Simulation summary

rVV10 run on Sb2SSe2 in R3m, No. 160 finished: softest optical mode frequency at q = 0 (negative if unstable) = 46.15 cm^-1
r2SCAN run on La4GeSb, slab model of the (001) surface, ≈9-Å-thick layer with the outermost Sb substituted by Bi, indices in the ordered crystal's lattice basis finished: DOS within ~0.2 eV of EF = 1.311 states/eV per atom
HSE06 run on scheelite-type lutetium phosphate, Mg-for-Lu substitution (MgLu), sublattice concentration 1/4 finished: calculated width of the largest electronic gap close to EF = 6.949 eV, calculated energy gap between occupied and unoccupied states = 0.382 eV, total spin moment per cell = 1 Bohr magnetons, largest atomic spin magnetic moment = 0.190 Bohr magnetons [experimental value: undoped LuPO4 (I41/amd): band gap = 8.27 eV (approximate)]
r2SCAN+SOC run on Ca2C2At in C2/c, No. 15 finished: DOS within ~0.2 eV of EF = 0.498 states/eV per atom
LDA run on SbAsSe4 in Cm, No. 8 finished: conduction-band effective mass = 0.27 mₑ
DD-RSH-CAM run on orthorhombic perovskite potassium niobate finished: calculated width of the largest electronic gap close to EF = 4.436 eV, calculated energy gap between occupied and unoccupied states = 4.436 eV
r2SCAN+rVV10 run on SnSi4C3Ge2 in Imm2, No. 44, 2D slab, 1-layer finished: average nearest-neighbor distance ⟨dNN⟩ = 2.025 angstrom, distance between the outermost atomic planes = 12.18 angstrom, cell length a = 3.116 angstrom, cell parameter along the b axis = 3.228 angstrom
HSE06 run on SrTaNO2 in P4mm, No. 99, neutral Sr monovacancy (VSr), supercell size: 30 atoms finished: largest atomic spin magnetic moment = 0.506 Bohr magnetons
r2SCAN run on Fe3Co3Ni in I4mm, (110) surface, 6.9 Å film finished: electron work function = 4.43 eV
HSE06 run on Ge3SSeTe in P1, No. 1 finished: calculated width of the largest electronic gap close to EF = 0.569 eV, calculated energy gap between occupied and unoccupied states = 0.569 eV
r2SCAN run on Sc6O5 in C2/m, No. 12, N-for-O substitution (NO) (site 3 of 3), sublattice concentration 1/15 finished: DOS within ~0.4 eV of EF = 0.465 states/eV per atom
HLE17 run on Hf4TiSSe9, 2D slab finished: ionization potential (IP) = 7.21 eV
HSE06 run on Rb4Cd4O2SeS3 in P1, No. 1 finished: calculated bandgap energy = 2.63 eV
PBEsol+DMFT run on Sc3Ti3Zn7 in R3m, No. 160 finished: calculated bandgap energy = 0.00 eV
r2SCAN+D3(BJ) run on AlIn3Cu2 in Fmm2 (remark: doubtful: it includes the strain energy of another functional's geometry) finished: mixing enthalpy with respect to I4/mcm Al2Cu and I4/mcm In2Cu = 59.03 meV atom⁻¹
r2SCAN run on MnFe2PdNi2, slab model of the (110) surface, approximately 7 Å thick, with Re on the outermost Mn sites (remark: doubtful) finished: net magnetic moment μ = 1.41 μ_B/atom